Relaxed structures from a DFT study of As on O's site at the perfect basal screw dislocation in ZnO (P63mc)

They can include metastable forms and reference structures, such as a clean host or a free molecule. Learned potentials proposed many of the starting structures, and made any amorphous part.

The defect in the dipole's cell (AsO287Zn288, charge +1), relaxed in r2SCAN:
576
Lattice="16.8602 -15.5683 1.6174 16.7856 15.5684 -1.618 0 0 12.941" pbc="T T T"
O 23.577 7.486 -0.688
Zn 10.5 8.035 -0.638
O 12.37 7.447 -0.461
Zn 21.718 8.122 -0.49
O 21.72 10.095 -0.469
Zn 12.367 10.662 -0.455
O 21.721 4.895 -0.405
Zn 12.371 5.473 -0.397
O 17.979 7.477 -0.393
Zn 16.107 8.093 -0.381
O 16.108 10.068 -0.38
Zn 17.972 10.702 -0.377
Zn 21.687 2.939 -0.254
O 16.117 4.873 -0.311
Zn 17.979 5.504 -0.315
O 17.961 12.676 -0.295
Zn 16.092 13.287 -0.281
O 12.343 2.275 -0.193
O 17.976 2.278 -0.164
Zn 16.105 2.902 -0.146
O 16.151 -0.308 0.106
O 21.819 -0.311 0.13
Zn 18.012 0.312 0.074
Zn 12.384 0.315 0.184
O 3.919 2.289 0.21
Zn 30.062 2.899 0.218
Zn 16.134 -2.281 0.28
O 12.386 -2.899 0.374
Zn 21.775 -2.305 0.364
O 10.539 -0.296 0.408
Zn 26.151 0.564 0.505
Zn 7.711 2.861 0.458
O 23.629 -2.927 0.617
Zn 10.53 -2.258 0.58
Zn 23.481 0.519 0.567
O 26.343 2.485 0.585
O 7.711 4.839 0.585
Zn 26.391 5.501 0.647
O 10.524 -5.487 0.679
Zn 23.619 -4.922 0.656
Zn 24.516 8.111 0.936
O 27.376 -5.557 0.981
Zn 6.795 -4.84 0.967
O 6.787 -2.864 1.012
O 24.515 4.957 1.027
Zn 9.548 5.452 1.012
O 9.545 7.431 0.977
Zn 27.374 -2.298 1.079
O 20.781 7.495 1.126
Zn 20.776 10.715 1.148
Zn 4.924 -2.263 1.226
Zn 24.506 3.031 1.169
O 13.313 4.864 1.222
Zn 20.778 5.527 1.213
O 15.177 7.465 1.237
Zn 13.306 8.072 1.157
Zn 18.909 8.109 1.224
O 13.316 10.047 1.152
O 18.912 10.082 1.238
Zn 15.177 10.681 1.245
O 29.226 -2.928 1.282
Zn 6.775 0.356 1.292
O 9.486 2.248 1.252
O 18.922 4.88 1.302
Zn 15.177 5.491 1.307
O 15.178 12.655 1.342
Zn 18.9 13.3 1.324
O 4.931 -0.291 1.437
O 20.769 2.265 1.368
Zn 13.294 2.897 1.428
O 32.936 -0.306 1.493
Zn 1.164 0.32 1.5
Zn 29.274 0.324 1.533
O 15.163 2.279 1.47
Zn 18.9 2.911 1.455
O 27.441 -0.344 1.55
O 18.945 -0.319 1.704
Zn 15.197 0.311 1.719
Zn 20.779 0.315 1.739
O 15.138 -13.299 1.767
Zn 18.921 -12.655 1.76
O 13.336 -0.307 1.804
Zn 4.87 2.915 1.828
O 18.933 -10.683 1.923
Zn 15.182 -10.071 1.936
O 15.195 -2.901 1.897
Zn 18.935 -2.296 1.893
O 29.177 2.281 1.881
O 13.312 -10.704 2.038
Zn 20.8 -10.062 2.002
O 15.184 -8.098 2.003
Zn 18.934 -7.471 2.001
O 18.942 -5.492 1.987
Zn 15.195 -4.874 1.996
O 20.812 -2.895 1.977
Zn 13.326 -2.276 1.989
O 24.68 -0.247 1.971
Zn 9.546 0.336 2.016
O 6.702 2.255 2.049
O 20.801 -8.086 2.095
Zn 13.323 -7.462 2.092
O 13.328 -5.491 2.099
Zn 20.809 -4.882 2.068
O 9.572 -2.878 2.2
Zn 24.591 -2.277 2.209
Zn 27.377 2.983 2.19
Zn 6.754 5.466 2.206
O 9.586 -8.09 2.285
Zn 24.557 -7.504 2.295
O 24.567 -5.518 2.271
Zn 9.586 -4.853 2.295
O 27.331 4.932 2.296
O 7.731 -5.479 2.584
Zn 26.42 -4.9 2.576
Zn 7.742 -2.237 2.636
O 10.511 4.846 2.627
O 23.571 7.512 2.564
Zn 10.493 8.067 2.587
O 26.4 -2.914 2.688
O 23.527 2.249 2.747
Zn 23.562 5.552 2.655
Zn 21.707 8.132 2.747
O 3.982 -2.879 2.842
O 21.716 4.893 2.833
Zn 12.366 5.481 2.838
O 12.36 7.458 2.774
O 17.981 7.478 2.842
O 21.716 10.103 2.768
Zn 12.374 10.65 2.773
Zn 30.173 -2.298 2.896
O 7.789 -0.266 2.87
Zn 10.487 2.885 2.873
O 16.117 4.872 2.924
Zn 17.978 5.505 2.919
Zn 16.109 8.09 2.855
O 16.115 10.065 2.861
Zn 17.978 10.699 2.86
O 17.977 12.672 2.945
O 12.344 2.273 3.043
Zn 21.684 2.929 2.989
Zn 16.107 13.282 2.964
O 2.116 -0.296 3.114
O 30.21 -0.328 3.123
Zn 3.983 0.338 3.061
Zn 32.064 0.313 3.148
O 17.969 2.278 3.071
Zn 16.098 2.902 3.09
Zn 26.413 0.304 3.179
O 16.133 -0.31 3.343
O 21.771 -0.305 3.348
Zn 17.991 0.312 3.319
O 17.976 -13.282 3.374
Zn 16.111 -12.665 3.371
Zn 12.385 0.313 3.419
O 3.922 2.288 3.442
Zn 17.992 -10.065 3.538
O 17.997 -2.904 3.511
Zn 16.126 -2.282 3.516
Zn 23.586 0.369 3.539
Zn 30.147 2.916 3.485
O 16.123 -10.693 3.55
O 21.744 -10.682 3.617
O 17.992 -8.089 3.618
Zn 16.125 -7.471 3.618
O 16.13 -5.496 3.615
Zn 17.998 -4.881 3.604
O 12.388 -2.9 3.609
Zn 21.744 -2.291 3.599
O 10.539 -0.296 3.642
Zn 12.416 -10.042 3.666
O 12.39 -8.075 3.717
Zn 21.752 -7.478 3.709
O 21.757 -5.494 3.685
Zn 12.39 -4.872 3.717
O 26.328 2.234 3.726
Zn 7.71 2.858 3.691
O 23.61 -2.878 3.817
Zn 10.532 -2.259 3.813
O 7.712 4.835 3.817
O 23.605 -8.121 3.908
Zn 10.523 -7.459 3.904
O 10.526 -5.483 3.917
Zn 23.617 -4.871 3.877
Zn 26.367 5.532 3.906
O 27.366 -5.52 4.188
Zn 6.794 -4.838 4.2
O 6.786 -2.861 4.247
O 24.528 4.868 4.248
Zn 9.547 5.459 4.241
O 9.541 7.44 4.2
Zn 24.512 8.139 4.183
Zn 27.39 -2.331 4.308
Zn 24.531 2.905 4.348
O 20.777 7.492 4.362
Zn 13.305 8.071 4.392
O 13.314 10.046 4.389
Zn 20.776 10.716 4.389
O 29.241 -2.944 4.506
Zn 4.922 -2.262 4.465
Zn 6.774 0.356 4.53
O 9.485 2.244 4.487
O 13.312 4.866 4.454
O 18.914 4.882 4.539
Zn 15.176 5.491 4.543
Zn 20.769 5.524 4.45
O 15.176 7.465 4.473
Zn 18.907 8.109 4.463
O 18.913 10.082 4.479
Zn 15.175 10.679 4.48
O 27.465 -0.378 4.634
O 20.757 2.278 4.602
O 15.174 12.654 4.579
Zn 18.901 13.3 4.569
O 4.927 -0.289 4.677
Zn 1.205 0.324 4.748
Zn 29.287 0.308 4.745
O 15.161 2.28 4.708
Zn 13.292 2.898 4.663
Zn 18.891 2.913 4.692
O 32.988 -0.314 4.764
O 18.936 -0.314 4.937
O 15.209 -13.288 5.014
Zn 18.925 -12.653 4.989
O 13.334 -0.306 5.042
Zn 15.194 0.312 4.961
Zn 20.782 0.325 4.952
O 15.194 -2.901 5.137
Zn 18.929 -2.289 5.129
O 24.684 -0.287 5.08
O 29.179 2.271 5.094
Zn 4.867 2.911 5.064
O 18.933 -10.681 5.155
Zn 15.208 -10.061 5.175
Zn 20.802 -10.062 5.234
O 15.193 -8.089 5.242
Zn 18.934 -7.473 5.234
O 18.938 -5.495 5.222
Zn 15.197 -4.874 5.234
O 20.799 -2.904 5.212
Zn 13.326 -2.275 5.225
O 13.338 -10.688 5.283
O 20.801 -8.086 5.325
Zn 13.33 -7.461 5.337
O 13.33 -5.49 5.338
Zn 20.807 -4.886 5.302
Zn 9.547 0.333 5.252
O 6.702 2.256 5.285
Zn 27.336 2.898 5.332
O 9.573 -2.87 5.436
Zn 24.577 -2.277 5.429
Zn 6.752 5.457 5.436
O 9.578 -8.071 5.529
Zn 24.55 -7.497 5.522
O 24.555 -5.513 5.489
Zn 9.589 -4.843 5.53
O 27.323 4.858 5.503
O 7.732 -5.459 5.823
Zn 26.409 -4.905 5.803
O 23.574 7.483 5.79
Zn 10.494 8.054 5.813
O 26.387 -2.924 5.899
Zn 7.741 -2.236 5.872
O 10.509 4.847 5.857
Zn 23.573 5.513 5.864
O 23.534 2.263 5.962
O 12.361 7.453 6.008
Zn 21.715 8.121 5.979
O 21.72 10.094 6.004
Zn 12.362 10.658 6.001
O 3.983 -2.878 6.083
Zn 30.168 -2.301 6.126
O 7.789 -0.265 6.106
Zn 26.371 0.298 6.138
Zn 10.486 2.886 6.105
O 21.716 4.891 6.065
Zn 12.367 5.478 6.073
O 17.977 7.479 6.08
Zn 16.106 8.093 6.092
O 16.109 10.068 6.1
Zn 17.973 10.701 6.096
Zn 21.69 2.925 6.216
O 16.114 4.873 6.161
Zn 17.974 5.507 6.157
O 17.961 12.676 6.184
Zn 16.092 13.288 6.203
Zn 3.984 0.338 6.308
O 12.344 2.275 6.279
O 17.966 2.278 6.309
Zn 16.096 2.903 6.327
O 2.118 -0.297 6.378
O 30.214 -0.332 6.351
Zn 32.064 0.316 6.382
O 18.007 -13.28 6.617
Zn 16.15 -12.654 6.628
O 16.137 -0.31 6.581
O 21.745 -0.315 6.564
Zn 17.998 0.311 6.559
Zn 23.569 0.354 6.595
Zn 12.386 0.314 6.658
O 3.927 2.288 6.685
Zn 30.145 2.918 6.7
O 16.139 -10.684 6.793
Zn 18.008 -10.061 6.778
Zn 18.002 -4.879 6.84
O 12.389 -2.894 6.847
O 18 -2.902 6.752
Zn 16.128 -2.282 6.754
Zn 21.74 -2.295 6.827
O 21.74 -10.685 6.851
Zn 12.397 -10.059 6.898
O 18 -8.087 6.856
Zn 16.133 -7.468 6.859
Zn 21.748 -7.483 6.943
O 16.133 -5.493 6.853
O 21.749 -5.501 6.92
O 10.54 -0.294 6.881
O 26.323 2.208 6.922
Zn 7.709 2.86 6.927
O 12.383 -8.088 6.952
Zn 12.395 -4.863 6.954
O 23.6 -2.897 7.038
O 23.601 -8.13 7.133
Zn 10.53 -7.438 7.14
Zn 23.611 -4.881 7.104
Zn 10.531 -2.258 7.052
O 7.709 4.838 7.054
Zn 26.37 5.535 7.101
O 10.529 -5.47 7.153
O 27.364 -5.535 7.405
Zn 6.792 -4.832 7.442
O 9.545 7.433 7.432
Zn 24.507 8.117 7.414
O 6.786 -2.857 7.486
Zn 27.362 -2.309 7.512
Zn 24.539 2.911 7.546
O 24.538 4.875 7.474
Zn 9.548 5.452 7.475
O 20.778 7.496 7.596
Zn 13.303 8.074 7.624
O 13.305 10.051 7.618
Zn 20.776 10.708 7.624
O 29.215 -2.933 7.731
Zn 4.923 -2.261 7.704
O 27.425 -0.344 7.675
O 9.486 2.249 7.722
O 13.312 4.865 7.69
Zn 20.773 5.528 7.68
O 15.172 7.467 7.708
Zn 18.908 8.11 7.698
O 18.911 10.083 7.714
Zn 15.165 10.688 7.712
Zn 6.776 0.357 7.767
O 20.761 2.277 7.834
O 18.917 4.883 7.773
Zn 15.175 5.492 7.78
O 15.141 12.667 7.812
Zn 18.899 13.298 7.803
O 4.931 -0.289 7.919
Zn 29.244 0.316 7.931
O 15.163 2.279 7.947
Zn 13.295 2.898 7.899
Zn 18.895 2.913 7.924
O 32.939 -0.308 8.03
Zn 1.167 0.318 7.998
O 15.209 -13.286 8.244
Zn 18.929 -12.656 8.245
O 18.949 -0.314 8.177
O 24.635 -0.293 8.163
Zn 15.201 0.312 8.202
Zn 20.797 0.322 8.179
O 13.34 -0.305 8.28
O 29.177 2.275 8.304
Zn 4.871 2.913 8.305
O 18.934 -10.683 8.4
Zn 15.209 -10.062 8.411
O 15.197 -2.9 8.376
Zn 18.939 -2.289 8.367
O 13.338 -10.686 8.513
Zn 20.803 -10.067 8.472
O 15.195 -8.09 8.477
Zn 18.936 -7.471 8.475
O 18.94 -5.493 8.46
Zn 15.199 -4.873 8.472
Zn 20.81 -4.884 8.539
O 20.81 -2.901 8.456
Zn 13.329 -2.274 8.464
Zn 9.548 0.338 8.488
O 6.705 2.258 8.523
Zn 27.368 2.997 8.472
O 20.801 -8.092 8.561
Zn 13.331 -7.462 8.566
O 13.332 -5.491 8.572
Zn 24.557 -2.269 8.65
Zn 24.547 -7.526 8.748
O 24.547 -5.546 8.709
O 9.572 -2.876 8.673
O 27.332 4.927 8.712
Zn 6.755 5.46 8.677
O 9.58 -8.07 8.75
Zn 9.585 -4.85 8.771
Zn 26.397 -4.94 9.015
Zn 26.342 0.514 9.037
O 23.58 7.459 9.027
Zn 10.495 8.049 9.045
O 7.73 -5.476 9.057
O 26.364 -2.961 9.083
Zn 7.743 -2.234 9.109
O 10.51 4.851 9.095
Zn 23.59 5.481 9.106
O 23.532 2.326 9.175
O 12.363 7.456 9.243
Zn 21.723 8.109 9.215
O 21.722 10.085 9.238
Zn 12.364 10.652 9.236
O 3.98 -2.885 9.317
O 7.792 -0.264 9.343
Zn 10.486 2.889 9.342
O 21.714 4.908 9.3
Zn 12.369 5.48 9.309
O 17.976 7.48 9.314
Zn 16.105 8.096 9.325
O 16.102 10.073 9.33
Zn 17.968 10.701 9.33
Zn 30.136 -2.292 9.351
Zn 21.68 2.947 9.442
O 16.117 4.873 9.396
Zn 17.978 5.507 9.392
O 17.952 12.676 9.415
Zn 16.084 13.284 9.432
Zn 3.976 0.338 9.542
O 12.343 2.275 9.514
O 17.976 2.278 9.547
O 2.112 -0.3 9.609
O 30.059 -0.318 9.614
Zn 31.953 0.299 9.631
Zn 16.106 2.902 9.563
Zn 23.582 0.412 9.671
O 16.154 -0.307 9.82
O 21.794 -0.311 9.795
Zn 18.019 0.311 9.801
O 17.985 -13.283 9.859
Zn 16.121 -12.667 9.882
Zn 12.386 0.315 9.892
O 3.921 2.289 9.921
O 16.127 -10.694 10.035
Zn 17.996 -10.065 10.017
O 18.008 -2.898 9.992
Zn 16.136 -2.28 9.991
O 26.362 2.301 10.036
Zn 30.078 2.884 9.96
O 21.743 -10.682 10.092
Zn 12.421 -10.043 10.134
O 17.997 -8.089 10.093
Zn 16.129 -7.471 10.098
O 16.136 -5.496 10.091
Zn 18.003 -4.876 10.078
O 12.388 -2.901 10.081
Zn 21.776 -2.301 10.062
O 10.541 -0.295 10.115
O 12.391 -8.077 10.187
Zn 21.745 -7.495 10.18
O 21.742 -5.515 10.158
Zn 12.39 -4.873 10.188
Zn 7.712 2.863 10.165
Zn 23.613 -4.928 10.327
O 23.616 -2.953 10.272
Zn 10.532 -2.258 10.286
O 7.712 4.842 10.293
Zn 26.357 5.489 10.345
O 23.606 -8.125 10.378
Zn 10.524 -7.464 10.378
O 10.526 -5.488 10.389
O 27.361 -5.535 10.634
Zn 24.514 8.121 10.637
Zn 6.792 -4.836 10.674
O 6.786 -2.861 10.718
Zn 27.322 -2.455 10.714
O 27.081 -0.448 10.735
O 24.526 4.807 10.729
Zn 9.549 5.46 10.713
O 9.549 7.445 10.674
Zn 24.54 2.819 10.813
O 20.778 7.497 10.833
Zn 4.923 -2.261 10.935
O 13.314 4.864 10.924
Zn 20.774 5.53 10.919
O 15.172 7.469 10.942
Zn 13.301 8.076 10.862
Zn 18.908 8.111 10.932
O 13.299 10.055 10.856
O 18.911 10.084 10.945
Zn 20.777 10.708 10.853
O 29.199 -2.928 10.962
Zn 6.775 0.358 11
O 9.486 2.248 10.957
O 18.921 4.879 11.009
Zn 15.177 5.494 11.013
Zn 15.164 10.685 10.95
O 15.14 12.664 11.046
Zn 18.899 13.298 11.031
O 4.931 -0.29 11.149
O 20.784 2.277 11.072
Zn 13.296 2.897 11.133
O 32.92 -0.312 11.232
Zn 1.148 0.315 11.22
Zn 29.037 0.279 11.193
O 15.164 2.279 11.179
Zn 18.911 2.908 11.16
O 18.995 -0.305 11.415
As 25.291 -0.205 11.425
Zn 15.198 0.311 11.43
Zn 20.858 0.323 11.42
O 15.154 -13.299 11.487
Zn 18.922 -12.658 11.479
O 13.339 -0.306 11.512
Zn 4.871 2.915 11.539
O 18.932 -10.685 11.635
O 15.195 -2.9 11.607
Zn 18.954 -2.283 11.602
O 29.075 2.223 11.559
Zn 15.187 -10.076 11.651
Zn 20.8 -10.068 11.71
O 15.187 -8.101 11.713
Zn 18.936 -7.471 11.709
O 18.946 -5.492 11.695
Zn 15.196 -4.872 11.705
O 20.828 -2.892 11.691
Zn 13.327 -2.276 11.696
Zn 9.547 0.336 11.722
O 13.318 -10.716 11.757
O 20.801 -8.093 11.803
Zn 13.328 -7.461 11.809
O 13.331 -5.491 11.809
Zn 20.814 -4.881 11.772
O 6.704 2.257 11.756
Zn 27.238 2.89 11.754
O 9.572 -2.876 11.906
Zn 24.612 -2.449 11.936
Zn 6.755 5.468 11.914
O 9.576 -8.104 11.989
Zn 24.551 -7.509 11.992
O 24.562 -5.518 11.966
Zn 9.587 -4.849 12.001
O 27.307 4.858 11.958
O 7.732 -5.476 12.288
Zn 26.444 -4.99 12.296
Zn 7.742 -2.236 12.343
O 10.51 4.851 12.33
Zn 23.581 5.517 12.312
O 26.487 -3.023 12.411
O 3.98 -2.885 12.547
O 23.544 2.243 12.539
Zn 30.131 -2.304 12.591
O 7.79 -0.265 12.575
Zn 10.486 2.888 12.577
O 2.111 -0.299 12.825
O 30.055 -0.323 12.776
Zn 3.976 0.338 12.77
Zn 31.951 0.3 12.834
O 17.97 -13.286 13.089
Zn 16.107 -12.672 13.101
Zn 17.99 -10.066 13.249
O 18.006 -2.901 13.214
O 16.123 -10.7 13.266
O 21.745 -10.68 13.327
O 17.994 -8.09 13.326
Zn 16.126 -7.473 13.329
O 16.134 -5.498 13.323
Zn 18.001 -4.879 13.308
Zn 12.375 -10.064 13.363
O 12.379 -8.094 13.419
Zn 21.748 -7.487 13.416
O 21.752 -5.501 13.394
Zn 12.387 -4.869 13.422
O 23.609 -8.116 13.617
Zn 10.517 -7.461 13.605
